Formula; Symmetry; System; lab value; Theory; Remark; Result
cubic Pt₃Bi₂S₂; I2₁3; -; -; r2SCAN; -; magnetic moment per atom 0.00 μB/atom
Ni2NbSn; Fm-3m; -; density = 9.34 g/cm³ (AlCu2Mn type, powder, X-ray density); LDA; -; "calculated density 9.80 g/cc; decomposition energy (negative if stable) 79 meV/atom; D(EF) 0.57 per eV per atom"
hexagonal Au₂InGa₂; P6₃/mmc; (202̄1) surface; -; r2SCAN; -; surface energy per unit area 0.85 J/m²
tetragonal Ti₃PdZn₂; P4mm; -; -; r2SCAN; -; "calculated density 6.82 g/cc; decomposition energy (negative if stable) 25 meV/atom; energy of cohesion 3.86 eV atom⁻¹; D(EF) 0.52 per eV per atom"
tetragonal CeIr₂B; I4₁/amd; -; -; r2SCAN; with spin-orbit coupling; decomposition energy (negative if stable) 45 meV/atom
BaSnTeO6; P312; -; -; r2SCAN; -; "G 41 GPa; Young's modulus (Y) 108 GPa"
Pd6P; P21/c; (012) surface; -; r2SCAN; -; work function 4.84 eV
triclinic Au₉Si₂O₈(NO₃); P1; (111̄) surface; -; r2SCAN; -; surface energy per unit area 0.07 J/m²
orthorhombic Cs₂HfAs₂O₈; Pnma; -; -; r2SCAN; -; volume per atom 21.3 Å^3/atom
Cs2(NO2)(NO3); Ima2; -; -; r2SCAN; -; theoretical energy band gap 2.84 eV
rhombohedral InZr₄Te₈; R3̄m; -; -; r2SCAN+rVV10; -; formation enthalpy -0.95 eV atom⁻¹
orthorhombic NbMoBN; Cmcm; -; -; r2SCAN; -; volume per atom 10.5 Å^3/atom
SrAg2Au4; I4/mmm; -; -; r2SCAN; -; volume per atom 20.3 Å^3/atom
tetragonal LaPdCuSi₂; I4̄m2; -; -; r2SCAN; -; bulk modulus B 121 GPa
Pb2Te3; C2/c; (100) surface; -; r2SCAN+rVV10; -; surface energy per unit area 0.40 J/m²
orthorhombic CaCd₇O₈; Fmm2; -; -; HSE06; -; theoretical energy band gap 1.38 eV